When Sc4GeSe3 (space group P2/c) (under biaxial strain of -3% in the (001) plane) is calculated with PET-MAD-S 1.6 (machine-learned potential), the V/N is 20.0 Å³ per atom.

We ran DFT (LDA) on GaCu2PtSc4 (space group R-3m) and found that its electronic density of states near the Fermi level (within about 0.2 eV) is 0.786 states/eV per atom.

We ran r2SCAN+rVV10 on Ge2Ga2Se5 (space group P-3m1) and found that its enthalpy of formation is -0.36 eV atom⁻¹.

We ran PET-OMat-S (machine-learned potential) on Co4PtFe3 (space group P4/mmm) and found that its wavenumber of the lowest-lying optical phonon at the Brillouin zone centre (negative if imaginary) is 73.79 cm-1.

When Pd8Rh (space group I4/mmm) (under biaxial strain of +1.5% in the (001) plane) is calculated with DFT-r2SCAN, the a-axis lattice constant is 8.402 Å, the c lattice constant is 3.812 Å, the density ρ is 11.78 g/cm^3, the mean distance to the closest neighbouring atom is 2.739 Å, the smallest first-neighbour distance of palladium is 2.736 Å and the distance from Pd to its farthest first-shell neighbor is 2.827 Å.

When Mo3Ir2Cu3 (space group R32) is calculated with r2SCAN+rVV10, the enthalpy of formation is 0.14 eV atom⁻¹.

When Ni2SrBa3P2O12 (space group P-4m2) is calculated with DFT-PBEsol, the electronic density of states near the Fermi level (within about 0.4 eV) is 0.472 states/eV per atom, the spin polarisation of the electronic states near the Fermi level is -59.42 % and the highest spin moment of any atom is 1.704 μ_B.

When Mn3CoFe2 (space group P2/m) is calculated with optPBE-vdW (remark: not the ground state; doubtful), the electronic density of states near the Fermi level (within about 0.2 eV) is 1.576 states/eV per atom.

We ran DFT-HSE06 on Ni4PtRuSi6 (space group Pmm2) and found that its enthalpy of formation is -0.56 eV atom⁻¹.

When Al4CoFeO8 (space group F-43m) (constrained to the CdCoAl4O8 lattice) is calculated with HLE17, the net magnetization is 0.50 μ_B/atom.

When VSe (vanadium(II) selenide) (space group Cmcm) is calculated with DFT-PBEsol, the highest spin moment of any atom is 2.007 μ_B.

When W3Sn (space group Pm-3n) is calculated with DFT (LDA), the electronic density of states near the Fermi level (within about 0.2 eV) is 0.468 states/eV per atom.